Computed values

Mg2PdSn2 [I41/amd] by PET-OMAD-S (machine-learned potential) -> shear modulus (Hill average) 20.41 GPa, Young's modulus (Hill average) 55.23 GPa, elastic constant C11 103.3 GPa, elastic constant C12 39.49 GPa, elastic constant C13 53.36 GPa, elastic constant C33 69.44 GPa
Ga2AlAsTeS2 [#8] by DFT (r2SCAN) -> shear modulus (Hill average) 28.09 GPa, Young's modulus (Hill average) 70.40 GPa, energy of mixing from Ga2AlAsTe3 and Ga2AlAsS3 in the Cm structure 49.59 meV/atom, Poisson's ratio (Hill average) 0.253, longitudinal speed of sound in a polycrystal 4.468 km/s, transverse speed of sound in a polycrystal 2.568 km/s